1. Mg$_{2}$RhPdIn$_{2}$ (space group P-4m2), spin-orbit: if heavy: r2SCAN meta-GGA phonon-limited resistivity at 300 K along the most conductive direction (r2SCAN, with any spin-orbit correction) 6.66 μΩ-cm, resistivity anisotropy ρ$_{max}$/ρ$_{min}$ (r2SCAN, with any spin-orbit correction) 2.83, electrical resistivity due to phonon scattering at 77 K in the Ziman approximation, using r2SCAN with any correction for spin-orbit interaction 1.55 μΩ-cm, r2SCAN phonon-limited temperature coefficient of resistivity α at 300 K with any correction for spin-orbit coupling 0.354 % per K, electron mean free time in the Drude model at 300 K 16.2 fs, r2SCAN plasma frequency 5.96 eV
2. HfTiSnO$_{6}$ (space group P2$_{1}$/c), temperature: 300: r2SCAN meta-GGA maximum directional lattice thermal conductivity at 300 K from the Boltzmann transport equation with r2SCAN 5.94 W/(m·K), directionally averaged lattice thermal conductivity κ$_{l}$ at 300 K for a monoisotopic composition (Peierls–Boltzmann equation, r2SCAN) 5.39 W/(m·K), 4ph scattering rate Γ$_{4ph}$ normalised by the total rate for heat-carrying modes at 300 K (BTE with r2SCAN force constants) 3.0 %, r2SCAN BTE mean free path Λ$_{50}$ at 50% thermal conductivity accumulation at 300 K 65.6 nm, lattice thermal conductivity along the a axis at 300 K from the Boltzmann transport equation with r2SCAN 4.32 W/(m·K), κ$_{L}$ along b at 300 K (r2SCAN, phonon BTE) 5.84 W/(m·K)
3. monoclinic Nd₂PdPtO₅ (neodymium palladium platinum oxide) (space group P2/m, monoclinic): r2SCAN meta-GGA bulk modulus B 156 GPa
4. Ni6SbO8 (space group Fm-3m), double counting: following, bands: r2scan, kelvin: 600, wavelength: 5000: r2SCAN+DMFT at 600 K with no U on the anions, paramagnetic, from the conductivity under 0.5 eV DMFT plasma frequency from the optical conductivity below 0.5 eV 1.94 eV
5. KZnAs (space group P-6m2): r2SCAN+rVV10 magnetization M 0.00 μ_B/atom
6. BaSrHgSn (space group P4/nmm), carriers: holes: PBEsol, with HSE06's band energies thermopower magnitude at a hole density of 10¹⁸ cm⁻³ from the same model 440 μV/K, valence-band DOS mass m*$_{DOS}$ based on HSE06 band energies 0.87 m_0
7. BiInS2 (space group C2/m): r2SCAN+rVV10 magnetization M 0.00 μ_B/atom
8. beta-HfMo2O8 (space group C2/c): HSE06 hybrid DFT calculated energy gap 4.44 eV
9. Cs$_{2}$TlAsTe$_{3}$(100) slab (space group P2$_{1}$3): r2SCAN+rVV10 surface formation energy 0.25 J/m2
10. monoclinic Cs₂RbGaOS₂ (space group P2₁/c, no. 14), (001) face: r2SCAN meta-GGA surface formation energy 0.22 J/m2
11. KI (space group Fm-3m): HSE06 hybrid DFT calculated energy gap 5.03 eV; vs lab value: band gap = 6.0 eV (rocksalt)
12. CaNb2O6 (space group Pnma): r2SCAN meta-GGA density 4.78 g/cm³, E$_{hull}$ (compound itself excluded from the hull) -31 meV atom⁻¹, cohesive energy (E$_{coh}$) 6.66 eV atom⁻¹; vs lab value: CaNb2O6 (orthorhombic, Pbcn): density = 4.78 g/cm³ (single crystal, X-ray density, X-ray diffraction)
13. Ca2Mg3WC4 (space group P-3m1): r2SCANh formation energy per atom -0.01 eV atom⁻¹
14. HgSe (space group Cmcm): r2SCAN+D4 formation energy per atom -0.21 eV atom⁻¹; vs lab value: HgSe (F-43m): formation enthalpy = -10.35 kcal/mol (298 K)
15. Zr$_{3}$TiN$_{4}$ (space group R-3m): r2SCAN with the coupling to phonons Sommerfeld coefficient γ (r2SCAN, SOC-corrected where applicable) 11.92 mJ/(mol K²)
16. CrWO$_{4}$ (space group C2/m): HSE06 hybrid DFT calculated energy gap 1.84 eV
17. SnO (space group Cmce): HSE06 hybrid DFT calculated minimum direct band gap 2.44 eV; vs lab value: SnO (P4/nmm): smallest direct gap = 2.27 eV
18. YNbN$_{2}$ (space group P6$_{3}$/mmc): first-order quasi-harmonic phonons in HSE06 (with r2SCAN's k-mesh correction) mean atomic volume at 300 K from the HSE06 hybrid functional with lattice vibrations included 12.07 Å3/atom, proportion of the positive thermal expansion contribution cancelled by negative-Grüneisen phonons at 300 K in HSE06 0.00 %
19. ZnAl$_{2}$SiN$_{4}$ (space group Pmn2$_{1}$), temperature: 300, grain: 20: r2SCAN meta-GGA κ$_{ph}$ ∥ c (300 K, BTE, r2SCAN) 74.45 W/(m·K)
20. Fe$_{2}$O$_{3}$ (space group C2/m), wavelength: 206: HSE06 with independent particles, at long wavelengths HSE06 independent-particle refractive index in the long-wavelength limit 2.15, static-limit birefringence Δn(0) at the HSE06 independent-particle level 0.051; vs lab value: Fe2O3 (hematite, R-3c): refractive index = 3.1 (at 589 nm, mean over directions), size of the birefringence = 0.28 (at 589 nm, approximate)
21. Hf$_{2}$AlC MAX phase: r2SCAN meta-GGA magnetization M 0.00 μ_B/atom
22. GaCrF$_{6}$ (space group P312), temperature: 300: HSE06 hybrid DFT (remark: without scattering by spins) largest eigenvalue of the κ$_{l}$ tensor at 300 K (HSE06 + BTE) 18.22 W/(m·K), orientation-averaged phonon thermal conductivity at 300 K excluding phonon-isotope scattering (BTE with the HSE06 hybrid functional) 13.90 W/(m·K), 300 K lattice thermal conductivity (LTC) along a from the Peierls–Boltzmann equation using HSE06 11.65 W/(m·K), BTE-calculated LTC along the b axis at 300 K using HSE06 11.65 W/(m·K), lattice thermal conductivity along the c axis at 300 K (BTE, HSE06) 18.22 W/(m·K)
23. La$_{2}$Cu$_{3}$Al$_{5}$ (space group P4mm): r2SCAN meta-GGA lowest principal resistivity ρ$_{min}$ at 300 K (phonon scattering only) 16.38 μΩ-cm, ρ$_{max}$/ρ$_{min}$ over crystal directions 2.01, r2SCAN electron-phonon resistivity at 77 K in the Ziman approximation 3.06 μΩ-cm, phonon-limited temperature coefficient of resistivity α (r2SCAN, 300 K) 0.367 % per K, electron transport lifetime τ$_{tr}$ at 300 K (Drude model, r2SCAN) 12.6 fs, r2SCAN plasma frequency 4.44 eV
24. Co4Ni3Pt (space group P4/mmm): r2SCAN meta-GGA density 11.09 g/cm³, E$_{hull}$ (compound itself excluded from the hull) 28 meV atom⁻¹, cohesive energy (E$_{coh}$) 4.86 eV atom⁻¹, D(E$_{F}$) 0.65 per eV per atom